Simulation summary

* Ru(0001), with a quarter layer of O in hcp hollows (2×2), surface Ru atom (bonded to H, O and 9 Ru, and to Si of the adsorbate; 1.0 Å below the adsorbate-free surface's top heavy atom; one of 2 alike) beside reacted SiH3(NMe2) (split into C2H7NSi (on Ru) and 2 × H (on Ru)), coverage 0.99 per nm²: r2SCAN+rVV10 (remark: other products may be lower) bond length Ru-H 1.80 Å, bond length Ru-O 2.06 Å, shortest bond length Ru-Ru 2.67 Å, longest bond length Ru-Ru 2.81 Å, bond length Ru-Si (to the adsorbate) 2.34 Å
* YAl3N4 (Cm), As_Al defect, ordered alloy, Wyckoff position 2a, coordinated by 4 N at an average distance of 1.96 Å: HSE06 (remark: the host's gap may be too narrow) transition level above valence band (+2/0) 1.94 eV, transition level below conduction band (+2/0) 1.80 eV, transition level above valence band (0/-2) 2.93 eV, transition level below conduction band (0/-2) 0.81 eV
* amorphous SiO2 with 4.1 OH per 100 Å² of surface, inhibitor layer of 1-hexyne (bound by BuCCH + H* → C6H11*), lateral cell area 1.45 nm², 0.7 molecules per square nanometre: r2SCAN+rVV10 (remark: one patch of a glass that a learned potential made; the slab has a lower form; this layer may not form) highest occupied level of the slab (relative to vacuum) -6.56 eV, lowest unoccupied level of the slab (relative to vacuum) -1.99 eV
* vacancy–hydrogen complex with two H in one V_O in low-density amorphous InGaZnO4 (4.75 g/cm³), site mean: r²SCAN (remark: a learned potential made the glass; not checked against measurements) lowest single-hop barrier (charge 0, H moves among the metals) 0.65 eV
* F⁻-induced Si–O bond scission in the SiO2 model cluster Si(OSiH3)(OH)2-OSiH3 in water, microsolvated by 3 extra waters, 1 mol/L etchant, associative route: DLPNO-CCSD(T)/CBS//B3LYP-D4 plus ωB97M-V/SMD solvation (remark: this method missed its lab check) Gibbs energy barrier at 25 °C (largest rise from the reactants or any minimum reached first) 72.0 kJ/mol, log10 of the Eyring rate per bond in s⁻¹ (25 °C, 1 mol/L of etchant) 0.2
* fluorinated (-111) surface of monoclinic HfO2 with 18.3 F atoms per nm², C atom (bonded to 3 H and C) of intact adsorbed EtSH, surface concentration Γ = 0.76 nm⁻²: r2SCAN+rVV10 (remark: the surface is metastable, as it has a lower form; a bond of the surface opens) bond length C-H 1.09 Å, bond length C-C 1.52 Å, height above the adsorbate-free surface's top heavy atom 2.8 Å
* wurtzite-type AlN with scandium substituted on 41.7% of the cation sites, unstressed, disorder represented by a single Al28Sc20N48 quasirandom cell: HSE06 longitudinal sound speed along c at open circuit 8.31 km/s
* oxygen interstitial (O_i) in amorphous In-Zn oxide with In:Zn = 2:1, peroxo species when q = 0, r(O–In) = 2.17, 2.18 Å and, for the partner atom, r(O′–In) = 2.14, 2.26 Å: HISS (remark: a learned potential made the glass; not checked against measurements, and a related check on crystals missed; a single hole may be bound too weakly; one site in one model) transition level below conduction band (0/-1) 0.50 eV, transition level below conduction band (-1/-2) 1.61 eV, transition level above valence band (0/-1) 2.36 eV, transition level above valence band (-1/-2) 1.25 eV
* silicon nitride wet-etch step in which aqueous F⁻ with NH4⁺ breaks the Si-N bond of the model cluster Si(NH2)3-NHSiH3, associative route in 1 M pre-associated etchant with 3 extra explicit solvent waters: PBE0-D3(BJ)/SMD//B3LYP-D4 (remark: this method missed its lab check) Gibbs energy of the reactant complex relative to the separated reactants (25 °C) 15.8 kJ/mol, Gibbs energy of the first transition state relative to the separated reactants (Si-F forms, 25 °C) 51.6 kJ/mol, Gibbs energy of the first intermediate relative to the separated reactants (adduct, 25 °C) 33.1 kJ/mol, Gibbs energy of the second transition state relative to the separated reactants (H transfer, 25 °C) 39.3 kJ/mol, Gibbs energy of the second intermediate relative to the separated reactants (adduct, 25 °C) 22.3 kJ/mol, Gibbs energy of the product complex relative to the separated reactants (25 °C) -40.4 kJ/mol
* polar orthorhombic HfO2 (space group 29) with a cation-site Ti fraction of 6.25%, (111) film, +2% biaxial strain, one Hf30Ti2O64 SQS, lowest-barrier unconstrained switching path found, 32 f.u.: PBEsol (remark: not checked against measurements) switching barrier 35.0 meV per formula unit
* (111) surface of iridium with 25% of its fcc hollows occupied by oxygen in a 2×2 superstructure, surface Ir atom (bonded to 9 Ir, and to C of the adsorbate; 1.2 Å below the adsorbate-free surface's top heavy atom; one of 2 alike) beside reacted dicobalt hexacarbonyl tert-butylacetylene (split into C10H10Co2O4 (on Ir), CO (on Ir and O) and CO2 (with O from the slab, with no bond to the surface)), surface concentration Γ = 0.98 nm⁻²: r2SCAN on r2SCAN+rVV10 geometries (remark: other products may be lower) Bader charge of Ir (ground state) 0.05 e, Bader charge of Ir (with the core hole, counting its charge) -0.12 e, range of the initial-state Ir 4f7/2 shifts over the like atoms (highest less lowest) 0.21 eV
* O vacancy–H complex near the amorphous Al2O3/bixbyite In2O3(001) interface, located in bixbyite-type In2O3 at a distance of 2.4 Å from interface 1: HSE06 (remark: one site in one model; not checked against measurements) binding energy (positive if bound) relative to interstitial H 7.3 Å into the bixbyite In2O3 (Fermi level at the CBM of bixbyite In2O3) 0.22 eV
* free pair of neutral beryllium and boron atoms, classical trajectories on the repulsive branch of the lowest potential curve found, at the stated c.m. energy: scalar-relativistic r2SCAN (remark: not checked against measurements) momentum-transfer cross section (at 100 eV) 0.886 Å², momentum-transfer cross section (at 300 eV) 0.363 Å², momentum-transfer cross section (at 1000 eV) 0.114 Å², momentum-transfer cross section (at 3000 eV) 0.0299 Å²
* M-phase (P21/c) Hf0.5Zr0.5O2 (111) film with 3 layers of metal ions and vacuum on both sides, alternating Hf/Zr layers, 4 substitution(s) of 2 F for one O per 49 Å² cell on each side: r2SCAN+rVV10 (remark: not checked against measurements) effective coordination number in cation layer 1 (counted from the surface, mean of both faces) 6.25, effective coordination number in cation layer 2 (counted from the surface, mean of both faces) 6.7
* amorphous In-Ga-Zn-O (In:Ga:Zn = 3:1:2), In atom (bonded to 6 O at 1.99 to 2.54 Å), melt-quench model no. 7, without defects: r2SCAN with semicore states (remark: such values missed their lab check, which had only other elements; a learned potential made the glass) quadrupole coupling C_Q of ¹¹⁵In -448 MHz
* gas-phase dissociative ionization e⁻ + Mo(EtCp)H2 → Mo(EtCp)H + H⁺ + 2 e⁻: r2SCAN-D4//ωB97X-D3(BJ) (remark: not checked against measurements; a ground state's spin is unsure) thermochemical threshold energy at 0 K 16.46 eV
* Si(100)-(2×1), with one H on each dimer atom, etch step (*Si)2(*SiH)SiF + HF(g) + NH3(g) → (*Si)(*SiH)SiF2 + *SiH + NH3(g) (HF breaking the Si-Si back bond, with NH3 as the proton's relay), 1.18 nm² cell: HSE06-D3(BJ)//r2SCAN+rVV10 (remark: r2SCAN+rVV10 missed its lab check on barriers) activation barrier (from the adsorbed state) 0.95 eV, transition-state energy (relative to the separated reactants) 0.02 eV, reverse barrier (from the adsorbed products) 0.94 eV
* gas-phase reaction MoOF4 + SiH4 → Mo(O)HF3 + SiH3F: transition-state theory on r2SCAN-D4//PBE0-D3(BJ) (remark: not checked against measurements) log10 of the rate per molecule in s⁻¹ under 100 Pa of the co-reactant (200 °C) -6.7, log10 of the rate per molecule in s⁻¹ under 100 Pa of the co-reactant (300 °C) -5.0, log10 of the rate per molecule in s⁻¹ under 100 Pa of the co-reactant (400 °C) -3.8
* aqueous wet-etch step in which water, with help from H2SO4, breaks the Si-O bond of the low-k OSG model Si(CH3)(OH)2-OSiH3, explicit solvation by 3 extra waters, 1 molar etchant in preassociated form, associative channel, distinct from the lowest channel identified: r2SCAN-D4/SMD//B3LYP-D4 (remark: this method missed its lab check) Gibbs energy barrier at 25 °C (largest rise from the reactants or any minimum reached first) 80.3 kJ/mol
* reaction SiH4* → SiH3* + H* on Ni/Si-terminated NiSi(111) precovered with 1.9 acac per nm², 1.54 nm² cell, acac: acetylacetonate: harmonic transition-state theory on RPBE//rev-vdW-DF2 (remark: the reactant is unbound in this method, so this means little) log10 of the forward rate constant in s⁻¹ (200 °C) 8.1, log10 of the forward rate constant in s⁻¹ (300 °C) 8.6, log10 of the forward rate constant in s⁻¹ (400 °C) 9.0
* organosilicate glass (SiCOH) with 25% of the bridging O atoms replaced by CH2 (Si32C16O48H32 supercell), reaction Si-O + NH3 → Si-NH2 + H-O of one molecule with one Si-O bond, attack at the Si of one SiO4 unit, 1.62 Å bond picked for low final-state energy, leaving O shared by 2 Si with a bridging angle of 131°: rev-vdW-DF2 on r2SCAN+rVV10 geometries (remark: barely checked against measurements; the glass is a bond-switching model; probably about 0.2 eV too low, to judge by coupled cluster on molecules) transition-state energy (relative to the free gas and the empty glass) 2.38 eV, activation barrier (from the molecule's lowest state beside the bond) 2.84 eV
* amorphous In-Ga-Zn oxide (In:Ga:Zn = 1:3:2), Ga atom (with a share of the trapped electrons; neighbours O at 1.87, 1.90 and 1.91 Å; nearest metal Ga at 2.49 Å; 4.19 Å from the defect) at interstitial H (charge -1; as a hydroxyl; nearest metals Zn at 2.3 Å, Ga at 2.4 Å, Ga at 2.4 Å, In at 2.8 Å and In at 3.2 Å): LAK ΔSCF on r2SCAN geometries (remark: not checked against measurements; a learned potential made the glass; metals trap two of the electrons, and in HSE06 such forms are almost never as stable as charge +1; includes a lasting rearrangement of the glass; without the cell's charged background, about 0.2 eV higher per unit of positive charge) core-level Ga 2p binding-energy shift (relative to its element's mean in the defect-free film) -0.33 eV
* niobium trialuminide (Al3Nb) (I4/mmm), Al_Nb defect, TiAl3 prototype, Pearson symbol tI8: r2SCAN + dilute-defect thermodynamics (remark: not checked against measurements) effective formation energy at low temperature (stoichiometric crystal) 2.75 eV
* magnesium oxide (MgO) (Fm-3m), V_Mg-V_O complex, charge +1, spin 1/2, about C4v symmetry, nucleus: O with 5 Mg at 2.02 to 2.06 Å, 3.07 Å from the atom with the most spin, mean of 4 alike: HSE06 net p spin on the atom (in its PAW sphere) 0.020 electrons
* BP (F-43m), Se on P's site at the coherent twin boundary on (111), a rotation twin, charge +1, relative to its site in the bulk on the polar fault's lower-energy side: r2SCAN (VASP) (remark: not checked against measurements; uncertain by about 0.005 eV from the potential step across the fault) site energy (1.0 Å from the fault's middle towards the cation face, in hexagonal stacking) 0.003 eV, site energy (1.6 Å from the fault's middle towards the anion face, in cubic stacking) 0.018 eV, site energy (3.6 Å from the fault's middle towards the cation face, in cubic stacking) 0.057 eV, site energy (4.3 Å from the fault's middle towards the anion face, in cubic stacking) -0.003 eV, site energy (6.9 Å from the fault's middle towards the anion face, in cubic stacking) -0.001 eV
* γ-titanium monohydride (P42/mmc), r2SCAN-optimized geometry: LAK + Boltzmann transport with a constant mean free path (remark: not checked against measurements; the lattice has imaginary phonons at 295 K in one or more functionals) transverse orbital magnetoresistance Δρ/ρ (averaged over three axes, with field times mean free path at 100 T nm) 1.2 %, transverse orbital magnetoresistance Δρ/ρ (averaged over three axes, with field times mean free path at 1000 T nm) 40 %, longitudinal orbital magnetoresistance Δρ/ρ (averaged over three axes, with field times mean free path at 100 T nm) 0.17 %, longitudinal orbital magnetoresistance Δρ/ρ (averaged over three axes, with field times mean free path at 1000 T nm) 5.4 %
* beta-gallium oxide, Al_Ga defect, neutral defect on the tetrahedral Ga site, concentration 1 × 10²⁰ cm⁻³: HSE06 (partly with r2SCAN force constants) + T-matrix and Boltzmann transport (remark: the same calculation in r2SCAN missed its lab check; the longest shear waves are probably too slow) mean phonon-defect scattering rate from the mass change alone (1 THz) 0.028 ns⁻¹
* Au2Be (I4/mmm): r2SCAN + Boltzmann transport with electron-phonon scattering (remark: this method missed its lab check on Hall coefficients for a constant mean free path; the functionals disagree on the Hall coefficient's sign) ordinary weak-field Hall coefficient at 295 K (negative if electron-like) (field along a) -0.575 ×10⁻¹⁰ m³/C, ordinary weak-field Hall coefficient at 295 K (negative if electron-like) (field along c) -0.167 ×10⁻¹⁰ m³/C, ordinary weak-field Hall coefficient at 295 K (negative if electron-like) (averaged over directions) -0.439 ×10⁻¹⁰ m³/C, phonon-limited Hall mobility at 295 K (from the means over directions) 5.4 cm²/(V s)
* S substituting for Co at the Σ5 (310)[001] symmetric tilt grain boundary in fluorite CoSi2, one solute per 0.89 nm² of GB, occupying the Co site that is most compressed: r²SCAN (remark: not checked against measurements; a lower, rearranged form isn't counted) segregation energy from a substitutional site in bulk CoSi2 (negative if bound) 1.27 eV
* PdAl (P213), Cl_i defect: PBEsol + defect scattering theory (remark: not checked against measurements; a host atom left its site as it relaxed) residual resistivity in the dilute limit 64.7 μΩ cm per at.%
* bare W(110), reaction Cl* + SiMe3* → SiMe3Cl (ligand's removal by a reducing agent's fragment; following SiMe3Cl → SiMe3* + Cl*; the grafted Si is bonded to three W of the surface), 1.13 nm² cell: transition-state theory on rev-vdW-DF2//r2SCAN+rVV10 (remark: not checked against measurements; a higher saddle may lie on the way; the products lie above the transition state) log10 of the rate constant of crossing the barrier in s⁻¹ (100 °C) -13.2, log10 of the rate constant of crossing the barrier in s⁻¹ (200 °C) -7.3, log10 of the rate constant of crossing the barrier in s⁻¹ (300 °C) -3.6, log10 of the rate constant of crossing the barrier in s⁻¹ (400 °C) -0.9
* Si-O bond breaking by OH⁻(aq) in SiO2 modeled as a Si(OH)3-OSiH3 cluster, microsolvated by 2 extra waters, 1 mol/L etchant, associative route: LC-ωPBE-D3(BJ)/SMD//B3LYP-D4 (remark: this method missed its lab check) Gibbs energy barrier at 25 °C (largest rise from the reactants or any minimum reached first) 53.6 kJ/mol, log10 of the Eyring rate per bond in s⁻¹ (25 °C, 1 mol/L of etchant) 3.4